Simulation summary

| Compound | Space group | Theory | Mean density of states in a window of roughly ±0.4 eV centred on E_F [states/eV per atom] |
|---|---|---|---|
| PtTa2S6 | C2/m | BEEF-vdW | 0.119 |